Calculated properties

With TASK, we obtain for PbZrO3 (R-3c) a strong-absorption onset (α = 10 μm⁻¹) of 4.549 eV, a reflectance at 589 nm of 15.42 %, an index of refraction at 589 nm of 2.293, an extinction coefficient at 589 nm of 0.000, an index of refraction at 193 nm of 2.901 and an extinction coefficient at 193 nm of 1.496. As measured, PbZrO3 (Pbam) has a refractive index of 2.16 (at 589 nm, least principal value). Calculations on ordered Rb0.5Cs0.5Au2As (F222) with hybrid DFT (HSE06) yield a strong-absorption onset (α = 10 μm⁻¹) of 1.872 eV, a reflectance at 589 nm of 47.34 %, an extinction coefficient at 589 nm of 1.955, an index of refraction at 193 nm of 1.429 and an extinction coefficient at 193 nm of 1.049. With DFT (PBEsol), we obtain for ZnAlNO (Pca21) a strong-absorption onset (α = 10 μm⁻¹) of 3.763 eV, a reflectance at 589 nm of 15.29 %, an index of refraction at 589 nm of 2.284, an extinction coefficient at 589 nm of 0.002, an index of refraction at 193 nm of 2.533 and an extinction coefficient at 193 nm of 0.805. With DFT (PBEsol), we obtain for HfZrSi2O8 (I-4m2) a strong-absorption onset (α = 10 μm⁻¹) of 5.221 eV, a reflectance at 589 nm of 12.27 %, an index of refraction at 589 nm of 2.078, an extinction coefficient at 589 nm of 0.000, an index of refraction at 193 nm of 2.639 and an extinction coefficient at 193 nm of 0.717. With DFT (r2SCAN), we obtain for ordered Ag2Sn0.5Si0.5STe2 (Cm) a strong-absorption onset (α = 10 μm⁻¹) of 0.988 eV, a reflectance at 589 nm of 27.46 %, an index of refraction at 589 nm of 3.092, an extinction coefficient at 589 nm of 0.554, an index of refraction at 193 nm of 1.714 and an extinction coefficient at 193 nm of 1.774. Calculations on ordered RbTl2Ta0.5Nb0.5Se4 (P-42m) with HLE16 yield a strong-absorption onset (α = 10 μm⁻¹) of 2.387 eV, a reflectance at 589 nm of 23.58 %, an index of refraction at 589 nm of 2.888, an extinction coefficient at 589 nm of 0.005, an index of refraction at 193 nm of 1.446 and an extinction coefficient at 193 nm of 1.875. Calculations on CdAl4As4Se (Cm) with hybrid DFT (HSE06) yield a strong-absorption onset (α = 10 μm⁻¹) of 3.038 eV, a reflectance at 589 nm of 27.23 %, an index of refraction at 589 nm of 3.183, an extinction coefficient at 589 nm of 0.000, an index of refraction at 193 nm of 1.774 and an extinction coefficient at 193 nm of 2.827. With DFT (PBEsol), we obtain for LaScVAsO8 (I-4m2) a strong-absorption onset (α = 10 μm⁻¹) of 3.730 eV, a reflectance at 589 nm of 14.13 %, an index of refraction at 589 nm of 2.205, an extinction coefficient at 589 nm of 0.000, an index of refraction at 193 nm of 2.209 and an extinction coefficient at 193 nm of 1.286. With hybrid DFT (HSE06), we obtain for Lu3ScIn2F14 (Imm2) a strong-absorption onset (α = 10 μm⁻¹) of 5.550 eV, a reflectance at 589 nm of 5.846 %, an index of refraction at 589 nm of 1.638, an extinction coefficient at 589 nm of 0.000, an index of refraction at 193 nm of 1.765 and an extinction coefficient at 193 nm of 0.942. With rSCAN, we obtain for PbTaNbV2O11 (R3m) a strong-absorption onset (α = 10 μm⁻¹) of 3.643 eV, a reflectance at 589 nm of 15.83 %, an index of refraction at 589 nm of 2.321, an extinction coefficient at 589 nm of 0.000, an index of refraction at 193 nm of 2.022 and an extinction coefficient at 193 nm of 1.320. With mBJ, we obtain for 2H-SiC (P63mc) a strong-absorption onset (α = 10 μm⁻¹) of 5.777 eV, a reflectance at 589 nm of 18.65 %, an index of refraction at 589 nm of 2.520, an extinction coefficient at 589 nm of 0.000, an index of refraction at 193 nm of 3.824 and an extinction coefficient at 193 nm of 0.597. Experimentally, it has a refractive index of 2.6686 (2H, at 500 nm). With DFT (PBEsol), we obtain for LuGaO3 (R-3c) a strong-absorption onset (α = 10 μm⁻¹) of 5.068 eV, a reflectance at 589 nm of 14.62 %, an index of refraction at 589 nm of 2.238, an extinction coefficient at 589 nm of 0.000, an index of refraction at 193 nm of 3.095 and an extinction coefficient at 193 nm of 0.958. Calculations on ZrSe (I41md) with HSE03 yield a strong-absorption onset (α = 10 μm⁻¹) of 0.162 eV, a reflectance at 589 nm of 47.76 %, an index of refraction at 589 nm of 3.332, an index of refraction at 193 nm of 2.477 and an extinction coefficient at 193 nm of 2.254. With hybrid DFT (HSE06), we obtain for Mg2NH (Fd-3m) a strong-absorption onset (α = 10 μm⁻¹) of 3.732 eV, a reflectance at 589 nm of 14.94 %, an index of refraction at 589 nm of 2.260, an extinction coefficient at 589 nm of 0.010, an index of refraction at 193 nm of 2.303 and an extinction coefficient at 193 nm of 1.203. With LAK, we obtain for ordered MgSb0.5As1.5 (Cmc21) a strong-absorption onset (α = 10 μm⁻¹) of 1.691 eV, a reflectance at 589 nm of 31.57 %, an index of refraction at 589 nm of 3.277, an extinction coefficient at 589 nm of 0.928, an index of refraction at 193 nm of 1.602 and an extinction coefficient at 193 nm of 2.218. With DFT (r2SCAN), we obtain for Ca2Pb4Te2Se3S (Pmmm) a strong-absorption onset (α = 10 μm⁻¹) of 1.902 eV, a reflectance at 589 nm of 42.22 %, an index of refraction at 589 nm of 4.526, an extinction coefficient at 589 nm of 0.892, an index of refraction at 193 nm of 0.968 and an extinction coefficient at 193 nm of 1.944. Calculations on ordered Sr0.5Ca0.5Mg2Al2N4 (P1) with DFT (r2SCAN) yield a strong-absorption onset (α = 10 μm⁻¹) of 3.966 eV, a reflectance at 589 nm of 15.16 %, an index of refraction at 589 nm of 2.275, an extinction coefficient at 589 nm of 0.000, an index of refraction at 193 nm of 2.205 and an extinction coefficient at 193 nm of 1.079. With DFT (r2SCAN), we obtain for FeOsIn6 (Pmn21) a strong-absorption onset (α = 10 μm⁻¹) of 0.897 eV, a reflectance at 589 nm of 48.51 %, an index of refraction at 589 nm of 4.849, an extinction coefficient at 589 nm of 1.858, an index of refraction at 193 nm of 0.856 and an extinction coefficient at 193 nm of 2.479. With DFT (r2SCAN), we obtain for Sc2In3AlN6 (P31m) a strong-absorption onset (α = 10 μm⁻¹) of 3.457 eV, a reflectance at 589 nm of 21.13 %, an index of refraction at 589 nm of 2.673, an index of refraction at 193 nm of 2.186 and an extinction coefficient at 193 nm of 1.832. Calculations on Ba4SnS5 (I4/m) with SCAN yield a strong-absorption onset (α = 10 μm⁻¹) of 1.860 eV, an index of refraction at 589 nm of 1.913, an index of refraction at 193 nm of 2.145 and an extinction coefficient at 193 nm of 1.184. Calculations on BeO (P42/mnm) with DFT (r2SCAN) yield a strong-absorption onset (α = 10 μm⁻¹) of 8.879 eV, a reflectance at 589 nm of 6.250 %, an index of refraction at 589 nm of 1.667, an extinction coefficient at 589 nm of 0.000, an index of refraction at 193 nm of 1.794 and an extinction coefficient at 193 nm of 0.000. In experiments on BeO (hexagonal, P63mc), the refractive index is 1.72 (at 589 nm). With DFT (PBEsol), we obtain for Ag3AsO4 (R3c) a strong-absorption onset (α = 10 μm⁻¹) of 2.223 eV, a reflectance at 589 nm of 19.11 %, an index of refraction at 589 nm of 2.479, an extinction coefficient at 589 nm of 0.395, an index of refraction at 193 nm of 1.799 and an extinction coefficient at 193 nm of 1.237. With hybrid DFT (HSE06), we obtain for pyrochlore Lu2Ge2O7 a strong-absorption onset (α = 10 μm⁻¹) of 6.540 eV, a reflectance at 589 nm of 10.59 %, an index of refraction at 589 nm of 1.965, an extinction coefficient at 589 nm of 0.000, an index of refraction at 193 nm of 2.385 and an extinction coefficient at 193 nm of 0.124. With SCAN0, we obtain for ordered IrAsTe0.75Se0.25 (R3) a strong-absorption onset (α = 10 μm⁻¹) of 3.300 eV, a reflectance at 589 nm of 34.31 %, an index of refraction at 589 nm of 3.829, an extinction coefficient at 589 nm of 0.000, an index of refraction at 193 nm of 2.682 and an extinction coefficient at 193 nm of 3.170.